Simulation summary

Tl2U2ZrSe6 (C2/m) | HSE06 | calculated min. direct gap 0.63 eV
Zn2Na2TeO6 (C2/m, No. 12) | HSE06 | calculated min. direct gap 4.01 eV | calculated energy gap including spin-orbit interaction 3.89 eV | calculated SOC-corrected minimum direct gap 4.01 eV
PuBr3Cl (Imma, No. 74) | HSE06 | calculated min. direct gap 1.77 eV
NbTiBi3O9 (P21, No. 4) | HSE06 | calculated min. direct gap 4.08 eV | calculated energy gap including spin-orbit interaction 3.55 eV | calculated SOC-corrected minimum direct gap 3.71 eV; vs experiment: NbTiBi3O9 (Cmc21): band gap = 3.1 eV, band gap = 3.1 eV (undoped)
ordered Mg0.5Zn0.5S (Pna21, No. 33) | HSE06 | calculated min. direct gap 4.03 eV | calculated energy gap including spin-orbit interaction 4.01 eV
C21H14O2S (P21, No. 4) | HSE06 | calculated min. direct gap 1.82 eV | calculated energy gap including spin-orbit interaction 1.76 eV
KTl2F8 (C2/m) | HSE06 | calculated min. direct gap 3.27 eV | calculated energy gap including spin-orbit interaction 3.18 eV
TiNpKO5 (C2/c, No. 15) | HSE06 | calculated min. direct gap 2.73 eV
2H-PbI2 | HSE06 | calculated min. direct gap 2.93 eV | calculated energy gap including spin-orbit interaction 2.04 eV | calculated SOC-corrected minimum direct gap 2.04 eV; vs experiment: band gap = 2.55 eV, band gap = 2.3 eV (hexagonal, 300 K, direct)
IrNiKF6 (Imma, No. 74) | r2SCAN+U | calculated min. direct gap 2.34 eV | calculated energy gap including spin-orbit interaction 2.13 eV
ZnCa3Ge5O14 (P321, No. 150) | r2SCAN | calculated min. direct gap 3.33 eV
TcBa2F8 (C2/m, No. 12) | r2SCAN | calculated min. direct gap 3.82 eV